Relaxed structures from a DFT study of a Si dangling bond (backed by three Si) near the interface of Al2O3 on Si(001)

They can include metastable forms and reference structures, such as a clean host or a free molecule. Learned potentials proposed many of the starting structures, and made any amorphous part.

A reaction's end (Al54H5O93Si104, charge -1), relaxed in r2SCAN:
256
Lattice="10.8885 0 0 0 10.8885 0 0.0498 0.3116 31.9149" pbc="T T T"
O 1.44 4.258 0.04
O 4.036 7.115 0.101
Si 8.369 2.59 0.548
Si 0.227 5.309 0.523
Si 5.104 5.939 0.524
Si 6.004 10.444 0.497
Si 7.739 8.783 0.64
Si 10.697 0.453 0.679
Si 2.558 3.208 0.687
Si 3.041 8.275 0.705
Si 6.863 1.357 1.84
Si 1.377 6.984 1.794
Si 6.803 6.993 1.833
Si 9.559 4.183 1.873
Si 9.494 9.718 1.884
Si 1.431 1.57 1.951
Si 4.101 4.363 1.974
Si 4.307 9.699 1.996
Si 5.515 2.867 3.146
Si 2.843 0.182 3.23
Si 8.205 5.615 3.158
Si 0.038 8.339 3.169
Si 8.207 0.162 3.346
Si 0.008 2.88 3.316
Si 2.706 5.688 3.3
Si 5.543 8.293 3.367
Si 6.854 4.247 4.541
Si 1.418 9.705 4.547
Si 4.155 1.57 4.594
Si 1.381 4.28 4.633
Si 9.558 6.987 4.556
Si 9.565 1.531 4.678
Si 4.104 6.988 4.666
Si 6.88 9.671 4.701
Si 5.492 5.596 5.944
Si 0.074 0.161 5.959
Si 5.492 0.193 5.983
Si 2.771 2.914 5.957
Si 8.196 2.925 5.975
Si 0.023 5.648 5.966
Si 8.248 8.318 6.008
Si 2.752 8.372 5.976
Si 1.413 1.542 7.324
Si 6.852 1.557 7.348
Si 4.13 4.266 7.318
Si 9.561 4.284 7.335
Si 1.399 7.005 7.334
Si 6.847 6.96 7.329
Si 4.115 9.723 7.339
Si 9.609 9.705 7.335
Si 2.759 0.189 8.699
Si 8.241 0.186 8.685
Si 0.039 2.907 8.682
Si 5.478 2.924 8.688
Si 2.78 5.636 8.676
Si 8.21 5.631 8.706
Si 5.49 8.348 8.682
Si 0.061 8.368 8.705
Si 4.123 1.556 10.031
Si 1.407 4.28 10.029
Si 9.57 7.026 10.042
Si 6.872 9.711 10.036
Si 9.575 1.552 10.081
Si 6.845 4.272 10.055
Si 4.137 6.988 10.063
Si 1.398 9.729 10.082
Si 5.525 0.224 11.36
Si 2.753 2.899 11.383
Si 8.172 2.903 11.425
Si 0.046 5.667 11.367
Si 5.538 5.656 11.434
Si 2.767 8.355 11.41
Si 8.223 8.366 11.434
Si 0.039 0.192 11.47
Si 4.167 4.229 12.696
Si 9.53 4.338 12.69
Si 4.187 9.741 12.677
Si 6.83 1.533 12.831
Si 1.412 1.574 12.807
Si 1.383 7.006 12.768
Si 6.91 7.008 12.846
Si 9.533 9.731 12.848
Si 10.837 3.001 14.034
Si 2.814 5.59 13.982
Si 2.87 0.17 14.07
Si 5.538 8.464 14.093
Si 5.449 2.904 14.174
Si 8.275 5.615 14.225
Si 10.899 8.349 14.18
Si 8.155 0.195 14.262
Si 4.152 7.023 15.25
Si 1.434 4.263 15.315
Si 1.462 9.754 15.389
Si 9.515 1.693 15.497
Si 6.837 4.235 15.547
Si 4.098 1.535 15.584
Si 9.605 6.991 15.674
Si 6.774 9.727 15.705
Si 0.495 0.694 16.427
Si 2.169 2.398 16.561
Si 5.678 5.943 16.643
Si 2.694 8.2 16.622
Si 0.533 5.867 16.746
Si 7.988 2.745 17.028
Si 7.972 8.13 17.011
Si 5.605 0.475 17.084
O 1.575 7.09 17.11
O 6.839 6.95 17.279
O 6.995 1.41 17.491
H 2.65 0.525 17.727
H 0.085 0.308 17.803
H 4.888 5.399 17.764
O 3.626 8.68 17.835
O 2.212 2.874 18.096
O 0.446 5.151 18.21
O 8.519 8.755 18.391
O 8.37 3.322 18.468
O 5.282 0.355 18.734
Al 1.725 0.691 19.094
Al 1.043 3.647 19.201
O 1.406 9.909 19.344
Al 7.064 0.865 19.396
Al 3.7 8.232 19.496
O 8.825 0.575 19.571
O 0.465 1.974 19.585
O 5.418 7.564 19.665
O 2.404 4.711 19.8
O 5.347 4.679 19.823
Al 1.115 6.032 19.807
O 7.905 5.545 19.871
Al 8.664 9.605 19.936
Al 7.723 3.709 20.145
Al 6.241 6.09 20.081
O 2.231 7.437 20.071
O 10.663 7.189 20.166
O 6.614 2.278 20.3
Al 4.45 0.205 20.38
O 2.901 1.025 20.437
Al 0.818 8.721 20.427
O 6.952 10.152 20.353
O 0.111 4.65 20.508
Al 9.947 1.54 20.557
Al 3.874 4.412 20.623
Al 9.113 6.543 20.724
O 4.296 9.4 20.691
O 10.129 9.588 20.879
Al 6.032 8.71 20.953
O 8.068 8.037 21.083
O 9.113 3.029 21.171
O 4.109 2.988 21.64
O 6.145 6.515 21.834
O 5.254 0.702 21.894
O 10.661 0.905 22.032
Al 2.735 1.882 21.977
Al 5.852 2.467 22.049
O 6.956 3.997 22.062
Al 10.463 4.35 22.139
O 3.453 5.463 22.088
O 1.366 9.179 22.164
O 1.478 3.129 22.344
O 9.082 5.616 22.264
Al 10.639 10.02 22.542
O 6.216 9.094 22.732
Al 4.698 6.434 22.802
O 7.366 1.624 22.929
Al 8.22 8.397 22.872
Al 6.676 10.891 22.879
Al 8.337 3.06 22.976
Al 2.185 4.617 22.989
O 0.728 5.577 23.028
Al 7.246 5.52 23.105
O 10 8.27 23.216
O 2.169 0.908 23.327
O 4.002 7.931 23.279
O 8.348 10.168 23.261
Al 2.44 8.715 23.422
Al 0.412 1.762 23.53
O 10.07 3.122 23.482
Al 10.915 6.95 23.94
O 5.299 2.71 23.967
O 7.671 7.112 23.962
O 5.512 5.548 24.056
O 7.954 4.295 24.331
Al 4.995 9.155 24.268
O 10.728 10.816 24.256
O 2.98 4.092 24.453
O 5.743 10.798 24.488
O 1.485 7.783 24.59
Al 4.752 4.171 24.714
O 3.207 9.739 24.711
Al 9.116 10.451 24.843
Al 2.17 0.418 25.074
Al 5.091 1.396 25.075
O 1.044 2.014 25.325
O 10.274 6.118 25.357
Al 8.878 5.035 25.59
Al 7.405 7.65 25.631
O 3.464 1.539 25.699
O 5.722 8.275 25.653
O 8.555 9.017 25.727
Al 2.326 3.114 25.861
O 8.559 0.579 26.2
Al 2.004 8.411 26.203
O 1.443 10.193 26.428
O 4.502 4.312 26.497
O 7.741 6.086 26.452
O 5.878 1.984 26.566
O 1.859 4.875 26.605
O 9.876 4.208 26.823
O 3.477 7.418 26.763
Al 0.285 5.728 26.92
Al 3.418 5.683 27.067
Al 7.357 1.346 27.182
O 0.801 7.503 27.195
Al 5.199 8.096 27.422
Al 8.23 9.729 27.38
Al 4.735 2.836 27.679
O 2.749 2.856 27.729
O 7.24 8.277 27.715
Al 0.411 10.854 27.72
Al 9.669 2.961 27.994
O 9.946 9.711 27.971
O 7.96 2.63 28.177
Al 7.618 6.577 28.173
O 7.056 10.871 28.232
O 10.616 1.508 28.332
O 5.65 6.512 28.251
O 4.682 9.404 28.392
O 9.432 6.885 28.547
Al 10.649 8.12 28.496
O 0.509 5.223 28.694
O 4.433 1.332 28.785
Al 1.905 4.185 28.817
O 3.324 5.258 28.849
O 1.792 10.929 28.925
Al 2.704 1.526 28.953
O 5.603 3.752 28.965
Al 5.455 10.734 29.125
O 7.957 5.21 29.293
Al 5.005 5.378 29.416
Al 7.288 3.62 29.528
Al 9.809 5.4 29.619
O 9.897 3.502 29.682
O 1.645 2.693 29.878
O 0.569 8.564 29.906
Al 10.855 2.072 30.171
Al 1.396 9.939 30.371
O 5.709 10.916 30.843
O 0.393 0.432 31.03
O 5.527 5.566 31.032
O 7.533 3.16 31.157
O 10.274 6.015 31.17
H 8.207 8.724 31.168
H 3.422 2.899 31.519
O 2.631 9.64 31.49
O 9.788 1.996 31.885

A reaction's end (Al54H5O93Si104, charge -1), relaxed in r2SCAN:
256
Lattice="10.8885 0 0 0 10.8885 0 0.0498 0.3116 31.9149" pbc="T T T"
O 1.424 4.224 0.057
O 4.019 7.086 0.108
Si 8.364 2.577 0.547
Si 0.222 5.29 0.532
Si 5.092 5.914 0.53
Si 5.996 10.426 0.496
Si 7.723 8.756 0.64
Si 10.689 0.443 0.673
Si 2.546 3.176 0.701
Si 3.029 8.249 0.716
Si 6.856 1.336 1.839
Si 1.369 6.957 1.809
Si 6.787 6.969 1.839
Si 9.547 4.164 1.878
Si 9.484 9.695 1.874
Si 1.415 1.542 1.965
Si 4.09 4.334 1.981
Si 4.298 9.675 1.999
Si 2.825 0.148 3.235
Si 5.499 2.834 3.152
Si 8.185 5.587 3.164
Si 0.017 8.311 3.172
Si 8.193 0.131 3.345
Si 10.878 2.852 3.323
Si 2.692 5.653 3.312
Si 5.525 8.264 3.373
Si 6.837 4.215 4.545
Si 4.136 1.534 4.598
Si 1.363 4.244 4.644
Si 9.537 6.956 4.562
Si 1.398 9.67 4.552
Si 9.547 1.498 4.683
Si 4.088 6.955 4.674
Si 6.863 9.639 4.705
Si 0.051 0.123 5.966
Si 5.468 0.152 5.987
Si 2.749 2.87 5.969
Si 8.174 2.89 5.978
Si 5.471 5.558 5.952
Si 10.886 5.609 5.972
Si 2.728 8.333 5.981
Si 8.223 8.28 6.017
Si 1.39 1.496 7.337
Si 6.827 1.519 7.344
Si 4.111 4.223 7.326
Si 9.537 4.243 7.346
Si 6.823 6.919 7.342
Si 1.375 6.963 7.337
Si 4.089 9.681 7.346
Si 9.584 9.668 7.343
Si 2.729 0.135 8.715
Si 8.21 0.152 8.685
Si 5.456 2.874 8.693
Si 10.9 2.86 8.694
Si 2.751 5.589 8.677
Si 8.182 5.583 8.722
Si 0.031 8.319 8.708
Si 5.456 8.302 8.692
Si 4.098 1.507 10.037
Si 1.383 4.233 10.036
Si 6.839 9.678 10.03
Si 9.541 1.506 10.094
Si 6.821 4.212 10.07
Si 4.101 6.933 10.071
Si 9.543 6.981 10.053
Si 1.363 9.667 10.096
Si 5.491 0.173 11.372
Si 2.729 2.848 11.386
Si 0.017 5.611 11.377
Si 5.498 5.59 11.435
Si 2.721 8.281 11.429
Si 8.189 8.34 11.422
Si 10.881 0.13 11.475
Si 8.148 2.852 11.46
Si 4.14 4.162 12.72
Si 9.515 4.296 12.725
Si 4.14 9.679 12.671
Si 1.377 1.512 12.788
Si 1.339 6.927 12.808
Si 6.872 6.972 12.799
Si 6.799 1.469 12.858
Si 9.48 9.686 12.872
Si 10.817 2.912 14.049
Si 2.774 5.492 14.026
Si 5.487 8.381 14.065
Si 2.814 10.994 14.054
Si 5.415 2.833 14.204
Si 8.241 5.638 14.199
Si 10.829 8.28 14.199
Si 8.084 11.001 14.316
Si 4.099 6.967 15.251
Si 1.391 4.166 15.385
Si 1.393 9.692 15.376
Si 9.443 1.648 15.511
Si 6.804 4.258 15.478
Si 4.075 1.411 15.575
Si 9.547 6.965 15.746
Si 6.667 9.614 15.705
Si 0.406 0.615 16.442
Si 2.146 2.26 16.577
Si 5.63 5.896 16.642
Si 2.622 8.13 16.612
Si 0.472 5.784 16.792
Si 8.412 3.313 16.892
H 9.453 4.372 16.855
Si 5.494 0.28 17.146
O 1.524 7.011 17.146
Si 7.867 8.11 17.097
O 6.847 1.144 17.431
O 6.782 6.86 17.386
H 4.822 5.288 17.72
O 3.555 8.661 17.79
H 0.092 0.291 17.858
O 2.246 2.352 18.239
O 0.479 5.037 18.263
O 8.086 3.143 18.52
O 8.316 8.813 18.482
O 4.861 11.023 18.636
Al 7.389 1.527 19.027
Al 1.718 0.851 19.338
Al 1.184 3.615 19.266
O 1.502 10.035 19.306
O 2.617 4.695 19.544
Al 3.705 8.37 19.483
O 8.787 0.651 19.634
O 5.418 7.703 19.594
O 0.407 2.054 19.691
O 5.558 4.719 19.834
O 7.954 5.649 19.824
Al 1.223 6.051 19.766
Al 6.299 6.265 19.932
O 2.252 7.502 20.02
Al 8.502 9.732 20.022
O 10.708 7.18 20.095
Al 7.473 3.886 20.237
O 6.516 2.296 20.317
Al 0.823 8.79 20.359
Al 4.619 11.078 20.394
O 3.015 1.038 20.508
Al 9.886 1.629 20.639
Al 3.997 4.446 20.56
O 0.45 4.638 20.646
Al 9.124 6.682 20.7
O 6.836 10.239 20.715
O 4.269 9.403 20.821
O 10.106 9.617 20.8
O 9.053 3.161 21.116
O 8.058 8.094 21.117
Al 5.978 8.662 21.093
O 4.201 3.09 21.643
O 6.087 6.643 21.74
O 5.095 0.788 22.042
O 10.648 0.915 22.031
O 3.425 5.502 21.98
Al 3.03 1.783 22.105
Al 5.864 2.488 22.097
O 6.941 4.063 22.069
Al 10.437 4.469 22.132
O 1.342 9.198 22.111
O 9.094 5.696 22.202
O 1.678 2.985 22.436
Al 10.6 10.019 22.517
Al 4.651 6.481 22.743
Al 6.703 10.871 22.716
O 7.387 1.644 22.852
Al 8.369 3.084 22.945
Al 2.213 4.585 22.934
Al 8.216 8.419 22.916
O 6.243 9.048 22.863
O 0.751 5.557 23.081
Al 7.244 5.567 23.106
O 10.004 8.258 23.178
O 8.403 10.2 23.209
O 2.25 0.762 23.337
O 3.982 7.97 23.279
O 10.126 3.152 23.38
Al 2.441 8.813 23.394
Al 0.526 1.793 23.452
Al 0.064 6.978 23.942
O 5.352 2.755 23.983
O 5.517 5.581 23.965
O 7.697 7.102 23.981
O 10.754 10.802 24.24
O 8.006 4.324 24.293
Al 5.026 9.173 24.308
O 3.029 4.172 24.438
O 5.79 10.818 24.477
O 1.491 7.85 24.56
Al 4.787 4.222 24.706
O 3.23 9.702 24.816
Al 9.133 10.495 24.817
Al 2.201 0.432 25.1
Al 5.146 1.409 25.064
O 1.099 2.046 25.259
O 10.286 6.158 25.362
Al 8.903 5.061 25.584
O 3.508 1.578 25.673
Al 7.423 7.664 25.653
O 5.739 8.266 25.676
O 8.553 9.052 25.686
Al 2.364 3.149 25.822
O 8.587 0.607 26.194
Al 2.066 8.467 26.161
O 1.459 10.242 26.442
O 4.54 4.352 26.486
O 7.747 6.081 26.452
O 5.915 2.014 26.56
O 1.875 4.886 26.598
O 9.899 4.22 26.808
O 3.505 7.429 26.766
Al 0.309 5.764 26.915
Al 3.429 5.701 27.053
Al 7.384 1.367 27.182
O 0.851 7.536 27.169
Al 5.209 8.099 27.429
Al 8.253 9.752 27.352
O 2.781 2.869 27.705
Al 4.761 2.857 27.662
O 7.292 8.285 27.695
Al 0.424 10.869 27.731
Al 9.693 2.983 27.991
O 9.961 9.723 27.95
O 7.986 2.647 28.182
Al 7.647 6.587 28.174
O 7.078 10.884 28.221
O 10.636 1.526 28.33
O 5.691 6.54 28.279
O 4.708 9.413 28.396
O 9.476 6.882 28.513
Al 10.68 8.135 28.463
O 0.537 5.239 28.684
O 4.461 1.347 28.772
Al 1.93 4.194 28.786
O 3.347 5.271 28.834
Al 2.732 1.54 28.936
O 1.814 10.947 28.934
O 5.628 3.77 28.953
Al 5.48 10.749 29.118
O 7.988 5.229 29.304
Al 5.023 5.39 29.413
Al 7.309 3.639 29.527
Al 9.842 5.414 29.614
O 9.925 3.518 29.683
O 1.671 2.709 29.855
O 0.573 8.584 29.887
Al 10.883 2.087 30.165
Al 1.41 9.947 30.369
O 5.71 10.915 30.842
O 0.406 0.444 31.027
O 5.523 5.546 31.04
O 7.537 3.16 31.153
O 10.292 6.02 31.173
H 8.184 8.69 31.169
H 3.405 2.856 31.537
O 2.619 9.62 31.508
O 9.784 1.989 31.884

A reaction's end (Al54H5O93Si104, charge -1), relaxed in r2SCAN:
256
Lattice="10.8885 0 0 0 10.8885 0 0.0498 0.3116 31.9149" pbc="T T T"
O 1.443 4.242 0.046
O 4.04 7.102 0.106
Si 8.37 2.583 0.547
Si 0.231 5.295 0.528
Si 5.109 5.926 0.527
Si 6.01 10.43 0.497
Si 7.745 8.767 0.641
Si 10.702 0.448 0.676
Si 2.562 3.191 0.69
Si 3.044 8.261 0.713
Si 6.873 1.34 1.843
Si 1.385 6.966 1.803
Si 6.811 6.976 1.837
Si 9.565 4.167 1.879
Si 9.504 9.704 1.881
Si 1.437 1.554 1.957
Si 4.111 4.343 1.975
Si 4.316 9.682 2.001
Si 2.852 0.164 3.235
Si 5.524 2.848 3.151
Si 8.212 5.598 3.166
Si 0.046 8.323 3.174
Si 8.219 0.143 3.349
Si 0.016 2.862 3.324
Si 2.717 5.666 3.307
Si 5.552 8.274 3.373
Si 6.866 4.224 4.548
Si 4.168 1.547 4.6
Si 1.394 4.256 4.643
Si 9.57 6.966 4.564
Si 1.431 9.682 4.554
Si 9.579 1.506 4.687
Si 4.118 6.964 4.674
Si 6.894 9.648 4.708
Si 0.09 0.135 5.97
Si 5.505 0.168 5.991
Si 2.786 2.888 5.969
Si 8.207 2.899 5.983
Si 0.036 5.624 5.976
Si 5.506 5.57 5.955
Si 2.765 8.347 5.983
Si 8.262 8.294 6.018
Si 1.433 1.512 7.338
Si 4.149 4.236 7.332
Si 9.576 4.254 7.344
Si 6.866 6.931 7.342
Si 1.416 6.977 7.345
Si 4.13 9.694 7.348
Si 9.628 9.676 7.348
Si 6.867 1.528 7.359
Si 2.779 0.155 8.718
Si 8.26 0.158 8.694
Si 0.055 2.876 8.693
Si 5.496 2.892 8.706
Si 2.797 5.605 8.687
Si 8.229 5.597 8.721
Si 0.079 8.335 8.722
Si 5.506 8.318 8.692
Si 1.424 4.246 10.039
Si 6.896 9.677 10.042
Si 4.146 1.521 10.055
Si 9.595 1.518 10.095
Si 6.871 4.233 10.076
Si 4.157 6.953 10.073
Si 9.597 6.982 10.061
Si 1.417 9.694 10.102
Si 5.563 0.188 11.378
Si 2.757 2.859 11.396
Si 0.069 5.619 11.395
Si 5.557 5.617 11.445
Si 2.789 8.315 11.426
Si 8.245 8.328 11.438
Si 0.055 0.16 11.489
Si 8.205 2.869 11.454
Si 4.179 4.185 12.7
Si 9.573 4.281 12.741
Si 4.213 9.707 12.68
Si 1.417 1.545 12.837
Si 1.408 6.962 12.791
Si 6.938 6.969 12.848
Si 6.875 1.489 12.862
Si 9.549 9.688 12.858
Si 2.84 5.539 14.008
Si 10.846 2.92 14.13
Si 5.563 8.422 14.086
Si 2.879 11.023 14.062
Si 5.469 2.863 14.171
Si 8.303 5.582 14.235
Si 0.033 8.317 14.189
Si 8.202 0.144 14.309
Si 4.191 6.983 15.251
Si 1.463 4.225 15.367
Si 1.458 9.759 15.385
Si 6.851 4.192 15.53
Si 4.107 1.495 15.571
Si 9.581 1.566 15.626
Si 9.627 6.967 15.688
Si 6.779 9.674 15.715
Si 2.159 2.316 16.567
Si 5.709 5.898 16.646
Si 2.732 8.214 16.568
Si 0.547 0.564 16.679
Si 0.584 5.883 16.753
Si 7.938 2.682 17.025
Si 7.983 8.097 17.029
Si 5.577 0.407 17.088
O 1.62 7.111 17.089
O 6.867 6.896 17.308
H 10.71 2.945 17.387
O 6.945 1.356 17.513
H 10.229 3.38 17.761
H 4.907 5.355 17.761
O 3.646 8.752 17.781
O 2.228 2.526 18.216
O 0.539 5.193 18.235
O 8.522 8.745 18.403
O 8.214 3.345 18.46
O 5.187 0.346 18.731
Al 1.545 0.801 19.099
Al 1.079 3.632 19.225
O 1.54 9.963 19.313
Al 7.008 0.873 19.407
Al 3.699 8.291 19.445
O 8.776 0.612 19.595
O 5.41 7.609 19.619
O 0.385 2.043 19.721
O 2.478 4.682 19.711
O 5.432 4.681 19.843
Al 1.157 6.047 19.799
O 7.918 5.6 19.87
Al 8.654 9.634 19.931
Al 6.258 6.157 20.035
O 2.255 7.459 20.024
Al 7.591 3.763 20.142
O 10.695 7.211 20.161
O 6.553 2.275 20.322
O 6.919 10.156 20.328
Al 4.385 0.215 20.394
O 2.845 1.053 20.415
Al 0.856 8.767 20.376
O 0.192 4.667 20.532
Al 9.844 1.591 20.615
Al 3.919 4.414 20.599
Al 9.124 6.605 20.716
O 4.271 9.406 20.702
O 10.17 9.64 20.815
Al 6.002 8.728 20.957
O 8.085 8.091 21.086
O 9.044 3.107 21.161
O 4.097 3.001 21.635
O 6.123 6.586 21.798
O 5.21 0.706 21.909
Al 2.722 1.893 21.967
O 3.438 5.477 22.042
O 10.565 0.929 22.075
Al 5.821 2.472 22.065
O 6.907 4.033 22.064
Al 10.434 4.403 22.128
O 1.369 9.198 22.133
O 9.074 5.667 22.253
O 1.474 3.131 22.364
Al 10.639 10.031 22.522
O 6.209 9.118 22.733
Al 4.674 6.46 22.766
O 7.344 1.65 22.917
Al 8.2 8.43 22.877
Al 6.657 10.913 22.893
Al 8.307 3.099 22.962
Al 2.176 4.635 22.972
O 0.723 5.601 23.026
Al 7.225 5.558 23.093
O 9.988 8.295 23.187
O 2.14 0.909 23.301
O 3.985 7.949 23.271
O 8.338 10.198 23.268
Al 2.424 8.737 23.408
Al 0.403 1.817 23.507
O 10.047 3.169 23.458
Al 10.898 6.973 23.927
O 5.279 2.724 23.97
O 5.492 5.572 24.017
O 7.655 7.138 23.959
O 7.932 4.328 24.317
Al 4.976 9.17 24.269
O 10.76 10.789 24.265
O 2.975 4.125 24.442
O 5.724 10.814 24.495
O 1.465 7.808 24.577
Al 4.746 4.198 24.704
O 3.184 9.752 24.705
Al 9.135 10.459 24.842
Al 2.113 0.424 25.051
Al 5.056 1.407 25.075
O 1.017 2.047 25.296
O 10.26 6.134 25.345
Al 8.866 5.05 25.581
Al 7.396 7.669 25.637
O 5.709 8.289 25.649
O 3.423 1.547 25.674
O 8.557 9.027 25.721
Al 2.314 3.126 25.841
O 8.555 0.592 26.19
Al 1.991 8.428 26.192
O 7.731 6.098 26.448
O 1.432 10.206 26.436
O 4.503 4.335 26.487
O 5.857 1.991 26.561
O 1.85 4.883 26.598
O 9.865 4.218 26.811
O 3.465 7.432 26.756
Al 0.275 5.737 26.907
Al 3.409 5.697 27.058
Al 7.345 1.358 27.167
O 0.789 7.512 27.182
Al 5.188 8.11 27.419
Al 8.226 9.743 27.373
O 2.751 2.867 27.715
Al 4.73 2.857 27.678
O 7.235 8.288 27.7
Al 0.407 10.857 27.734
Al 9.662 2.97 27.986
O 9.936 9.721 27.973
O 7.951 2.64 28.166
Al 7.611 6.588 28.172
O 7.049 10.883 28.221
O 10.612 1.516 28.328
O 5.645 6.53 28.254
O 4.676 9.418 28.391
Al 10.643 8.128 28.49
O 9.423 6.898 28.552
O 0.498 5.232 28.682
O 4.433 1.347 28.788
Al 1.898 4.196 28.801
O 3.318 5.268 28.839
Al 2.703 1.539 28.945
O 1.796 10.939 28.928
O 5.601 3.767 28.96
Al 5.453 10.747 29.124
O 7.953 5.218 29.29
Al 4.999 5.391 29.414
Al 7.286 3.628 29.527
Al 9.805 5.408 29.619
O 9.89 3.508 29.676
O 1.64 2.707 29.863
O 0.577 8.574 29.89
Al 10.853 2.08 30.168
Al 1.407 9.943 30.372
O 5.713 10.912 30.843
O 0.401 0.436 31.026
O 5.527 5.561 31.029
O 7.535 3.159 31.154
O 10.284 6.008 31.172
H 8.212 8.705 31.169
H 3.416 2.878 31.518
O 2.628 9.626 31.5
O 9.791 1.993 31.881
